{"formula": "TaZnGaSi", "sg": "I-4m2", "xc": "HISS", "theoretical bandgap energy [eV]": 0.00}
{"formula": "Nb3WS8", "sg": "C2/m", "xc": "optB88-vdW", "DOS near EF (about ±0.4 eV) [states/eV per atom]": 0.517}
{"formula": "MgZnCdSe2Te", "sg": "P1", "xc": "PBEsol", "theoretical density [g/cm3]": 4.934, "⟨dNN⟩ [angstrom]": 2.530, "a-axis length [angstrom]": 7.352, "cell length b [angstrom]": 7.370, "cell parameter along the c axis [angstrom]": 7.384, "mean interatomic distance between zinc and its 4 nearest neighbouring atoms [angstrom]": 2.519}
{"formula": "yavapaiite-type BaHfP2O8", "case": "[001] axis strained uniaxially by -0.75%", "xc": "r2SCAN", "static dielectric constant ε0": 12.0}
{"formula": "SrMgO2", "sg": "P4/nmm", "xc": "LDA", "electron effective mass [m0]": 0.53}
{"formula": "MgZrPdAg", "sg": "F-43m", "xc": "SevenNet-0 (machine-learned potential)", "isotropic shear modulus μ (Hill approximation) [GPa]": 21.20, "Hill Young's modulus EH [GPa]": 59.75, "C11 [GPa]": 123.0, "C12 [GPa]": 102.5, "C44 [GPa]": 34.43, "ν_VRH": 0.409}
{"formula": "Cd2HgMgTe4", "sg": "Pmm2", "xc": "r2SCAN", "electron effective mass [m0]": 0.10}
{"formula": "FrNa2AsS4", "sg": "I-42m", "case": "+0.75% (100) biaxial strain", "xc": "PBEsol", "remark": "without LO-TO splitting", "maximum zone-center phonon frequency (no LO-TO splitting) [cm-1]": 396}
{"formula": "Sr5AsP7", "sg": "Cm", "xc": "WC", "remark": "doubtful: it includes the strain energy of another functional's geometry", "E_f [eV atom⁻¹]": -0.90}
{"formula": "InGe2Te3", "sg": "P-3m1", "xc": "PET-MAD-S 1.6 (machine-learned potential)", "bulk elastic modulus [GPa]": 44}
{"formula": "Ca3AgAl3Sn2", "sg": "P-62m", "xc": "PET-OMAD-S (machine-learned potential)", "remark": "without LO-TO splitting", "maximum zone-center phonon frequency (no LO-TO splitting) [cm-1]": 281}
{"formula": "Co2Si", "sg": "Fm-3m", "case": "on the lattice of Ir2Si", "xc": "LDA", "lowest q = 0 optical phonon frequency ν_opt (minus sign if imaginary) [cm-1]": 145.0}
{"formula": "CaZn4Te5", "sg": "I-4m2", "xc": "PBEsol", "theoretical bandgap energy [eV]": 1.15}
{"formula": "InAlBSb3", "sg": "Pmn2_1", "xc": "r2SCAN", "remark": "without LO-TO splitting", "maximum zone-center phonon frequency (no LO-TO splitting) [cm-1]": 524}
{"formula": "LuGa2N3", "sg": "Imm2", "case": "lattice fixed to that of LuAl2N3", "xc": "SevenNet-0+D3(BJ) (machine-learned potential)", "remark": "without LO-TO splitting", "maximum zone-center phonon frequency (no LO-TO splitting) [cm-1]": 665}
{"formula": "strontium scandate", "sg": "Fd-3m", "xc": "HSE06", "theoretical bandgap energy [eV]": 5.31}
{"formula": "TiCrMo", "sg": "Imma", "xc": "r2SCAN", "remark": "without LO-TO splitting", "maximum zone-center phonon frequency (no LO-TO splitting) [cm-1]": 386}
{"formula": "LaBiGa2O6", "sg": "R3", "xc": "SevenNet-l3i5 (machine-learned potential)", "C44 [GPa]": 57.66, "ν_VRH": 0.290, "polycrystalline longitudinal elastic wave velocity vl [km/s]": 5.179, "speed of sound (shear waves, polycrystal) [km/s]": 2.818, "θD from elastic constants [K]": 405.1}
{"formula": "PtNi5", "sg": "P-6m2", "case": "lattice fixed to that of CoNi5", "xc": "WC", "DOS near EF (about ±0.2 eV) [states/eV per atom]": 1.821, "near-EF spin polarization [%]": -79.91, "largest on-site spin moment [Bohr magnetons]": 0.683}
{"formula": "TaWMo2S8", "sg": "P3m1", "case": "+1.5% (0001) biaxial strain", "xc": "GFN1-xTB (tight binding)", "remark": "doubtful: it relaxed to a cell whose proportions differ from the given one's by over 8%; without LO-TO splitting", "maximum zone-center phonon frequency (no LO-TO splitting) [cm-1]": 429}
{"formula": "MgZnGa", "sg": "F-43m", "xc": "r2SCAN", "remark": "without LO-TO splitting", "maximum zone-center phonon frequency (no LO-TO splitting) [cm-1]": 240}
{"formula": "MgHg2STe2", "sg": "P3m1", "xc": "r²SCAN0", "theoretical bandgap energy [eV]": 1.44}
{"formula": "Ga2NAs", "sg": "P3m1", "case": "+1% biaxial strain in (0001), no Poisson relaxation", "xc": "PBEsol", "bulk resistivity × MFP, c direction [10⁻¹⁶ Ω m²]": 83.21, "strain energy Es [meV/atom]": 2.237, "mean in-plane stress σ∥ (positive = tensile) [GPa]": 2.120}
{"formula": "BaSrS2O8", "sg": "R-3", "xc": "r2SCAN", "hole effective mass (harmonic mean over directions) [m0]": 2.406}